Crystal, Space group, Method, Bulk modulus [GPa]
tetragonal HfTaW2Mo4, P4/mmm, PBEsol, 255
SrCa2NSb, P4/mmm, PBEsol, 58